First-principles data

Within r2SCAN+rVV10, Te₄Ti (space group P4/mcc, no. 124) is found to have a shear modulus of 24 GPa and a Young's modulus of 58 GPa. Within r2SCAN meta-GGA, Mn₄MoN₅ (space group I4/m, no. 87) is found to have a shear modulus of 119 GPa and a Young's modulus of 303 GPa. Within r2SCAN+U, Fe₇O₁₂Zn₂ (space group I4₁/amd, no. 141) is found to have a shear modulus of 71 GPa and a Young's modulus of 189 GPa. HgO₂Pt (space group P2₁/c, no. 14) was studied in r2SCAN meta-GGA, where its shear modulus equals 26 GPa and its Young's modulus equals 72 GPa. B₄LuNi (space group Pbam, no. 55) was studied in r2SCAN meta-GGA, where its shear modulus equals 155 GPa and its Young's modulus equals 374 GPa. Within r2SCAN+rVV10, clinopyroxene O₃SiZn (space group C2/c, no. 15) is found to have a shear modulus of 55 GPa and a Young's modulus of 139 GPa. Within r2SCAN meta-GGA, GaHg₂LiS₄ (space group Pmn2₁, no. 31) is found to have a shear modulus of 18 GPa and a Young's modulus of 49 GPa. Within r2SCAN meta-GGA, Ga₉Pt₂Tm₃ (space group Immm, no. 71) is found to have a shear modulus of 58 GPa and a Young's modulus of 147 GPa. Within r2SCAN+rVV10, Ba₂BiInS₄Se (space group Cmc2₁, no. 36) is found to have a shear modulus of 24 GPa and a Young's modulus of 61 GPa. AuBaC₈ (space group Pmmm, no. 47) was studied in r2SCAN+rVV10, where its shear modulus equals 74 GPa and its Young's modulus equals 183 GPa. Cs2GaBTe5 (space group P-1) was studied in r2SCAN+rVV10, where its shear modulus equals 8 GPa and its Young's modulus equals 20 GPa. Ca₃GeSSe₃ (space group R3m, no. 160) was studied in r2SCAN+rVV10, where its shear modulus equals 31 GPa and its Young's modulus equals 78 GPa. D03 Ta3W (space group Fm-3m) was studied in r2SCAN meta-GGA, where its shear modulus equals 74 GPa and its Young's modulus equals 200 GPa. Li9Zn7N8 (space group F-43m) was studied in r2SCAN meta-GGA, where its shear modulus equals 88 GPa and its Young's modulus equals 213 GPa. Within r2SCAN+rVV10, Li₅SbTe (space group P4/mmm, no. 123) is found to have a shear modulus of 25 GPa and a Young's modulus of 60 GPa. AgBiO3 (space group Pn-3) was studied in r2SCAN meta-GGA, where its shear modulus equals 18 GPa and its Young's modulus equals 50 GPa.